First-principles data

Task: estimate the HSE06 result for Ag$_{2}$Al$_{2}$Se$_{3}$Te (space group C2) (-1% isotropic strain within the (001) plane).
Answer: calculated smallest valence-to-conduction band gap at the same k-point 2.218 eV

Task: estimate the LDA result for YNiSiN (space group P4/nmm).
Answer: electronic density of states near the Fermi level (within about 0.2 eV) 0.348 states/eV per atom

Task: estimate the r²SCAN+rVV10 result for NbSnPt$_{2}$Se$_{8}$ (space group P2/m).
Answer: average of the 6 shortest interatomic distances from the Nb site 2.618 Å

Task: estimate the r²SCAN+D3(BJ) result for BiSbSeTe$_{2}$ (space group P2/m).
Answer: cell volume per atom 32 A^3/atom

Q: What does HSE06 give for YGaOSe$_{2}$ (space group P4/nmm)?
A: The calculated band gap is 1.8 eV.

Q: What does vdW-DF3-opt1 give for ZrPdCuSn (space group F-43m)?
A: The lowest Γ-point phonon frequency excluding acoustic modes (imaginary reported as negative) is 112.0 cm-1.

Q: What does optPBE-vdW give for CaMg$_{2}$Pd$_{3}$ (space group P4/mmm) (remark: doubtful)?
A: The electronic density of states near the Fermi level (within about 0.2 eV) is 0.378 states/eV per atom.

Q: What does LDA+SOC give for PbSc$_{2}$RuO$_{6}$ (space group R3)?
A: The magnetic moment per atom is 0.2 μB/atom.

Task: estimate the r2SCAN result for Mg$_{3}$CdZn$_{4}$S$_{8}$ (space group P3m1).
Answer: calculated band gap 2.3 eV

Task: estimate the r2SCAN result for Lu2OSeF2 (space group R-3m) (on the lattice of La2OSeF2).
Answer: lowest Γ-point phonon frequency excluding acoustic modes (imaginary reported as negative) -66.33 cm-1

Task: estimate the PET-OMat-S (machine-learned potential) result for LiVPtZn (space group F-43m).
Answer: lowest Γ-point phonon frequency excluding acoustic modes (imaginary reported as negative) 184.3 cm-1

Q: What does DD-r²SCANH give for LiN3 (space group R-3m)?
A: The calculated smallest valence-to-conduction band gap at the same k-point is 7.569 eV.

Task: estimate the r²SCAN+D3(BJ) result for ZrV$_{5}$Au$_{2}$ (space group P$\bar{4}$m2).
Answer: electronic density of states near the Fermi level (within about 0.4 eV) 1.225 states/eV per atom and excess enthalpy over a mechanical mixture of Pm$\bar{3}$n V$_{3}$Au and Pm$\bar{3}$n Zr$_{3}$Au 75.20 meV per atom

Q: What does PBEsol give for CdGePAs (space group R3m)?
A: The electronic density of states near the Fermi level (within about 0.2 eV) is 0.197 states/eV per atom, the mean Fermi velocity ⟨v$_{F}$⟩ is 3.777 10⁵ m/s, the G$_{Hill}$ is 21.37 GPa, the E$_{VRH}$ is 57.41 GPa, the second-order elastic constant C$_{11}$ is 91.13 GPa and the second-order elastic constant C$_{12}$ is 58.08 GPa.

Q: What does SevenNet-0 (machine-learned potential) give for NaCaCO$_{3}$F (space group P$\bar{6}$m2)?
A: The lowest Γ-point phonon frequency excluding acoustic modes (imaginary reported as negative) is -72.89 cm-1.

Q: What does r2SCAN give for TiTaSi (space group I4/mmm)?
A: The unit cell dimension a is 3.760 Å, the c-axis lattice parameter is 14.03 Å, the mass density is 8.602 g/cm3, the average nearest-neighbor distance is 2.609 Å and the average nearest-neighbor distance around Ti (CN = 5) is 2.680 Å.

Task: estimate the PET-OMat-S (machine-learned potential) result for HfTi$_{2}$V$_{6}$Mn$_{3}$ (space group Immm) (-1.2% isotropic strain within the (001) plane) (remark: without LO-TO splitting).
Answer: top zone-centre optical mode 307 cm-1

Task: estimate the HSE06 result for BaSrMo2O8 (space group Pm) (-0.8% biaxial strain in the (100) plane).
Answer: cell volume per atom 17 A^3/atom

Q: What does HSE06 give for Re$_{3}$MoSe$_{2}$Te$_{6}$ (space group P3m1)?
A: The electronic density of states near the Fermi level (within about 0.4 eV) is 0.286 states/eV per atom, the spin polarization near the Fermi level is 65.54 % and the largest local spin magnetic moment μ$_{spin}$ is 0.995 μ_B.

Task: estimate the PET-OMat-S (machine-learned potential) result for Hf$_{2}$ZrN (space group Immm).
Answer: cell volume per atom 18 A^3/atom

Q: What does PBEsol give for ZrGe2C3 (space group Imm2) (on the lattice of ZrSi2C3)?
A: The calculated band gap is 0.6 eV.

Q: What does AM05 give for MnCaSe$_{2}$ (space group R$\bar{3}$m) (remark: not the ground state)?
A: The magnetic moment per atom is 1.2 μB/atom.

Task: estimate the PET-OMat-S (machine-learned potential) result for MnCo (space group Pmma) (+1% biaxial strain in the (001) plane, other dimensions held) (remark: without LO-TO splitting).
Answer: top zone-centre optical mode 268 cm-1

Q: What does SevenNet-0 (machine-learned potential) give for TiTaAu (space group P4/nmm)?
A: The bulk modulus K is 155 GPa.